First-principles data

With r2SCAN+rVV10, we obtain for a t-HfO2 (101) slab in vacuum (P42/nmc, 6 cation layers) (indexed on a 3.6 × 3.6 × 5.2 Å cell, with 2 H2O taken up on each face, doped with 2 Al for Hf and 1 O vacancy per 45 Å² cell, dopants in the outermost cation layer at the face with the lower vacuum level before doping) (remark: not checked against measurements; includes the doped film's leaving its phase; sensitive to the arrangement of H; the k-mesh can miss a band edge) an ionization potential, face with the higher vacuum level before doping of 6.92 eV, an IE at the face with the lower vacuum level in the undoped film of 4.95 eV, a χ at the face whose vacuum level was higher before doping of 3.47 eV, an EA at the face with the lower vacuum level prior to doping of 1.49 eV and a calculated electronic band gap (counting any surface states) of 3.46 eV.

With one-shot HSE06 on r2SCAN+rVV10 orbitals and geometries, we obtain for a free-standing (011) film of 8 cation layers cut from monoclinic (P21/c) Hf0.5Zr0.5O2 (Hf and Zr in alternate planes, with 3 × (O added as a peroxide) on each face per 38 Å² cell) (remark: this method missed its lab check; the k-mesh can miss a band edge) an ionisation energy I from bulk Ev at the face with higher E_vac of 9.20 eV and a bulk-referenced IP of the surface with the lower vacuum energy of 8.42 eV.

With one-shot HSE06 on r2SCAN+rVV10 orbitals and geometries, we obtain for a freestanding anatase-phase (I41/amd) TiO2 nanosheet with (100) faces and 8 cation layers (2 O per face swapped for 2 Cl each, both faces, 2×1 cell of area 72 Å²) (remark: not checked against measurements; the k-mesh can miss a band edge) an ionisation energy (mean of both faces) of 9.05 eV.

With r2SCAN+rVV10, we obtain for a freestanding anatase-phase (I41/amd) TiO2 nanosheet with (101) faces and 6 cation layers (2×1 cell, bare, 2 Sm and 1 V_O per 39 Å² cell with Sm substituted for Ti, dopants in the outermost cation layer) (remark: not checked against measurements; the k-mesh can miss a band edge; 4f levels left out) an IE (dopant-side face) of 6.14 eV, an ionization energy at the surface far from the dopants of 7.68 eV, a depth of the conduction band minimum below the vacuum level of the face near the dopants of 3.48 eV, an electron affinity of the far surface of 5.02 eV and a calculated electronic band gap (counting any surface states) of 2.66 eV.

With one-shot HSE06 on r2SCAN+rVV10 orbitals and geometries, we obtain for a free-standing (110) film of 4 cation layers cut from rutile (P42/mnm) GeO2 (2×1 cell, with 1 × (O replaced by 2 Cl) on each face per 36 Å² cell) (remark: not checked against measurements; the k-mesh can miss a band edge) an ionisation energy (mean of both faces) of 8.86 eV, a mean of the top- and bottom-surface EAs of 5.43 eV and a calculated electronic band gap (counting any surface states) of 3.44 eV.

With one-shot HSE06 on r2SCAN+rVV10 orbitals and geometries, we obtain for a free-standing (001) slab of polar orthorhombic (Pca21) Hf0.5Zr0.5O2 with 6 cation layers (P ∥ c, Hf/Zr layer-ordered, 1×2 supercell, passivated by 2 OH⁻ on the +P face and 2 H⁺ on the −P face, 2 Sc_Hf + 1 V_O per 53 Å², dopants in the top cation layer of the −P face) (remark: not checked against measurements; sensitive to the arrangement of H; the k-mesh can miss a band edge) an ionization energy I at the face with positive polarization charge of 7.38 eV, an ionization energy of the negative polar surface of 6.35 eV, a P+ surface electron affinity of 2.35 eV, a depth of the conduction band minimum below the vacuum level of the negative polar face of 1.32 eV and a calculated electronic band gap (counting any surface states) of 5.03 eV.

Calculations on a slab model of the monoclinic ZrO2 (001) surface (P21/c, free-standing, 6 cation layers) (2×1 cell, bare, 2 Lu and 1 V_O per 54 Å² cell with Lu substituted for Zr, dopants in the outermost cation layer) with r2SCAN+rVV10 (remark: not checked against measurements; the k-mesh can miss a band edge; 4f levels left out) yield an IE (dopant-side face) of 6.87 eV, an ionization energy at the surface far from the dopants of 7.75 eV, a depth of the conduction band minimum below the vacuum level of the face near the dopants of 2.95 eV, an electron affinity of the far surface of 3.83 eV and a calculated electronic band gap (counting any surface states) of 3.91 eV.

Calculations on a t-ZrO2 (112) slab in vacuum (P42/nmc, 8 cation layers) (clean slab, indexed to a 3.6 × 3.6 × 5.2 Å bulk cell) with r2SCAN+rVV10 (remark: not checked against measurements; it may have no barrier to the lower form; only metastable; the k-mesh can miss a band edge) yield an ionisation energy (mean of both faces) of 6.36 eV and a mean of the top- and bottom-surface EAs of 2.38 eV.

Calculations on a t-Hf0.5Zr0.5O2 (101) slab in vacuum (P42/nmc, 6 cation layers) (3.6 × 3.6 × 5.2 Å indexing cell, Hf,Zr alternating planes, bare, 2 Lu_Hf with 1 V_O per 45 Å² cell, dopants in the sub-surface cation layer) with one-shot HSE06 on r2SCAN+rVV10 orbitals and geometries (remark: not checked against measurements; the k-mesh can miss a band edge; 4f levels left out) yield an IE (dopant-side face) of 6.85 eV, an ionization energy at the surface far from the dopants of 7.89 eV, a depth of the conduction band minimum below the vacuum level of the face near the dopants of 1.49 eV, an electron affinity of the far surface of 2.53 eV and a calculated electronic band gap (counting any surface states) of 5.36 eV.

Calculations on an unsupported ultrathin film of rutile-phase TiO2 (P42/mnm) consisting of 6 cation planes parallel to (110) (2×1 cell, bare faces, 1 aluminum in place of titanium and 1 fluorine in place of oxygen per 38 Å² cell, dopants in the second cation layer) with one-shot HSE06 on r2SCAN+rVV10 orbitals and geometries (remark: not checked against measurements; the k-mesh can miss a band edge) yield an IE (dopant-side face) of 8.16 eV and an ionization energy at the surface far from the dopants of 8.26 eV.

Calculations on a freestanding anatase-phase (I41/amd) TiO2 nanosheet with (101) faces and 6 cation layers (dopants in the second cation layer: 2 Dy for Ti and 1 O vacancy in a bare 2×1 cell of 39 Å²) with one-shot HSE06 on r2SCAN+rVV10 orbitals and geometries (remark: not checked against measurements; the k-mesh can miss a band edge; 4f levels left out) yield an IE (dopant-side face) of 7.94 eV and an ionization energy at the surface far from the dopants of 8.39 eV.

With r2SCAN+rVV10, we obtain for a free-standing (010) nanosheet of β-Ga2O3 (C2/m) containing 7 layers of cations (clean slab, indexed to a 12.2 × 3.0 × 5.8 Å bulk cell) (remark: not checked against measurements; the k-mesh can miss a band edge) an ionisation energy (mean of both faces) of 7.36 eV, a mean of the top- and bottom-surface EAs of 5.34 eV and a calculated electronic band gap (counting any surface states) of 2.02 eV.